Calculations on NiGeSb(011) [P21/c, #14] (treated as non-magnetic) with r²SCAN+rVV10 yield a surface energy σ of 1.08 J m⁻².
With r2SCAN, we obtain for CeCo4B(11-23) [P6/mmm, #191] a surface energy σ of 2.11 J m⁻².
Calculations on Hf2Ni3Rh3(001) [Pmmm, #47] with r2SCAN yield a surface energy σ of 2.57 J m⁻².
With r2SCAN, we obtain for TiNbC(0001) [P3m1, #156] a surface energy σ of 2.07 J m⁻².
Calculations on TaGe(110) [Pnma, #62] with r2SCAN (remark: perhaps lowered by a distortion) yield a surface energy σ of 1.59 J m⁻².
With r2SCAN, we obtain for Sr3In2P4(100) [Pnnm, #58] a surface energy σ of 0.62 J m⁻².
With r2SCAN, we obtain for Ta2Be3Al(0001) [P63/mmc, #194] a surface energy σ of 2.56 J m⁻².
Calculations on TaSi15C16(010) [Cm, #8] with r2SCAN yield a surface energy σ of 2.47 J m⁻².
Calculations on Pb15CrS48(10-1) [Cm, #8] with r²SCAN+rVV10 yield a surface energy σ of 0.24 J m⁻².
With r2SCAN, we obtain for Y2ScRu(111) [Pnma, #62] a surface energy σ of 1.22 J m⁻².
With r2SCAN, we obtain for TiMoN2(012) [Pmmn, #59] a surface energy σ of 2.20 J m⁻².
Calculations on Cs3Hg4(001) [Immm, #71] with r²SCAN+rVV10 yield a surface energy σ of 0.17 J m⁻².
With r²SCAN+rVV10, we obtain for LaAgSb2(103) [P4/nmm, #129] a surface energy σ of 0.96 J m⁻².
With r2SCAN, we obtain for Li3LaPd2(001) [C2/m, #12] a surface energy σ of 0.59 J m⁻².
With r2SCAN, we obtain for NaTlNiF6(10-12) [P-31c, #163] a surface energy σ of 0.47 J m⁻².
With r2SCAN, we obtain for CaTi(BO3)2(10-17) [R-3, #148] a surface energy σ of 0.89 J m⁻².
With r2SCAN, we obtain for the (10-17) surface of Zn2ScSbO6 [R3] a surface energy σ of 1.50 J m⁻².
With r²SCAN+rVV10, we obtain for Bi24OsTe23Se24(100) [Cm, #8] a surface energy σ of 0.31 J m⁻².
With r2SCAN, we obtain for the (321) surface of Zr4MnCu [I422] a surface energy σ of 1.76 J m⁻².
With r2SCAN, we obtain for Lu2MnCo2(013) [Immm, #71] a surface energy σ of 1.54 J m⁻².
With r²SCAN+rVV10, we obtain for ordered Mg0.25Cd0.75Se(210) [P-43m, #215] a surface energy σ of 0.61 J m⁻².
Calculations on TaFeSi2(012) [Immm, #71] with r2SCAN yield a surface energy σ of 2.25 J m⁻².
With r2SCAN, we obtain for the (12-1) surface of SrZr5O11 [P21/c] a surface energy σ of 1.09 J m⁻².
With r²SCAN+rVV10, we obtain for ZrGeTe4(041) [Cmc21, #36] a surface energy σ of 0.27 J m⁻².
Calculations on Zr8N5(221) [C2/m, #12] with r2SCAN yield a surface energy σ of 1.87 J m⁻².
With r2SCAN, we obtain for the (21-30) surface of omega-Zr [P6/mmm] a surface energy σ of 1.96 J m⁻². Measurements on Zr (α (hcp), P63/mmc) find a mean surface energy of 1.9 J/m².
Calculations on Lu3HgN(211) [Pm-3m, #221] with r2SCAN yield a surface energy σ of 1.71 J m⁻².
Calculations on the (101) surface of Cu2BeSnTe4 [I-4] with r²SCAN+rVV10 yield a surface energy σ of 0.55 J m⁻².
Calculations on Mn2Ga2Ge(310) [C2/m, #12] with r2SCAN yield a surface energy σ of 0.98 J m⁻².
Calculations on Ta11Al4(111) [P42/mnm, #136] with r2SCAN yield a surface energy σ of 2.53 J m⁻².
Calculations on Hf2TcGa2(111) [P4/mbm, #127] with r2SCAN yield a surface energy σ of 2.19 J m⁻².
With r2SCAN, we obtain for KBa7W8O32(001) [I-4, #82] a surface energy σ of 0.40 J m⁻².